Computed values

Crystal	Symmetry	Theory	Result
Ti2MnCoRh2Ga2	P-4m2	DFT-r2SCAN	D(EF) 0.35 per eV per atom
C8H7O2RbTe	P2_1/c	r2SCAN+rVV10	Pugh's ratio B/G 2.11; longitudinal sound velocity 2.97 km/s; shear sound velocity 1.60 km/s; average speed of sound 1.79 km/s; θ_Debye 229 K; minimum lattice thermal conductivity 0.63 W/(m K)
SrMg2CrN4	Pmn2_1	DFT-r2SCAN	elastic shear modulus 45.1 GPa; modulus of elasticity in tension 119 GPa; Poisson's ratio 0.32; ρ 3.72 g/cm^3; B 106 GPa; universal anisotropy factor AU 1.5
Mo2Cr3B4	P2_1/c	DFT-r2SCAN	average Mo Bader charge 0.82 e; average Cr Bader charge 0.78 e; average B Bader charge -0.99 e
NbOF3	Cmcm	r2SCAN+rVV10	average electron effective mass 0.66 m_e
RbBeRhSe3	Cmcm	DFT-r2SCAN	mean Bader atomic volume of rubidium 27.7 Å^3; mean Bader atomic volume of beryllium 2.3 Å^3; mean Bader atomic volume of rhodium 15.7 Å^3; mean Bader atomic volume of selenium 31.3 Å^3
Ca2Pt4SnGe3	P-4m2	DFT-r2SCAN	real part of the dielectric function at 633 nm -9.8; ε2 at 633 nm 13
Y4PtPSe2	P2/m	DFT-r2SCAN	4d-projected electron count per Y site in the occupied bands 2.0; occupied Y 4d band center relative to the Fermi level -3.15 eV; 5d-projected electron count per Pt site in the occupied bands 9.0; occupied Pt 5d band center relative to the Fermi level -3.69 eV; 3p-projected electron count per P site in the occupied bands 4.0; occupied P 3p band center relative to the Fermi level -3.07 eV
NiCo2F6	P4_2/mnm	DFT-HSE06	theoretical smallest direct band-gap energy Eg,dir 5.13 eV
Ca2BiIrO6	R-3	DFT-r2SCAN	theoretical band-gap energy 0.1 eV
La2Ni3InSi4	P-4m2	DFT-r2SCAN	real part of the dielectric function at 633 nm 4.4; ε2 at 633 nm 17
ScAg3Zn2	P63/mmc	DFT-r2SCAN	D(EF) 0.47 per eV per atom
Ca6Au5P	Cmmm	DFT-r2SCAN	ħω_p (intraband, unscreened) 3.80 eV; minimum unscreened plasma energy over polarizations 2.86 eV; lowest plasmon energy 10.86 eV; −Re(ε)/Im(ε) at a wavelength of 633 nm 0.68; total solar absorptance of an opaque surface 40 %; daylight transmission at 10 nm thickness 39 %
Na3PaV2Te6	C2/m	r2SCAN+rVV10	magnitude of the Pa spin magnetic moment with spin-orbit coupling 0.40 μ_B; magnitude of the V spin magnetic moment with spin-orbit coupling 2.56 μ_B; total spin magnetic moment with spin-orbit coupling 5.97 μB per formula unit
Pb2Cl3F	C2/m	r2SCAN+rVV10	6s-projected electron count per Pb site in the occupied bands 2.0; Pb 6s-band center vs. VBM (occupied states) -5.57 eV; 6p-projected electron count per Pb site in the occupied bands 0.9; Pb 6p-band center vs. VBM (occupied states) -2.73 eV; 3p-projected electron count per Cl site in the occupied bands 5.4; Cl 3p-band center vs. VBM (occupied states) -1.63 eV
Rb2AmBr6	C2/m	r2SCAN+rVV10	enthalpy of formation -1.7 eV per atom